Simulation summary

amorphous Ni55Zr26N10W9 was studied in r2SCAN meta-GGA (remark: a learned potential made the glass), where its harmonic vibrational heat capacity per unit mass at 500 K equals 0.326 kJ/(kg K) and its harmonic vibrational heat capacity per unit mass at 600 K equals 0.329 kJ/(kg K).

Within r2SCAN+rVV10, Si-La-B-O glass (cation ratio Si:La:B = 65:30:5) (remark: a learned potential made the glass) is found to have an amorphous limit of thermal conductivity (Cahill–Pohl) at 300 K of 0.86 W m⁻¹ K⁻¹, a Cahill minimum lattice thermal conductivity κ_min at high temperature of 0.95 W m⁻¹ K⁻¹, a longitudinal sound velocity of 4.76 km s⁻¹ and a transverse elastic wave velocity of 2.58 km s⁻¹.

Within HSE06 hybrid DFT, Br_O in TiO2 glass (remark: this method missed its lab check; a learned potential made the glass; only 2 of 6 sites gave a value) is found to have a trap level σ over sites (vertical transition -1 → 0, energies from E_v) of 0.14 eV.

Al22.4Si12.2La6.1O43.9N15.4 glass was studied in r2SCAN+rVV10 (remark: a learned potential made the glass), where its harmonic vibrational heat capacity per unit mass at 500 K equals 0.758 kJ/(kg K) and its harmonic vibrational heat capacity per unit mass at 600 K equals 0.800 kJ/(kg K).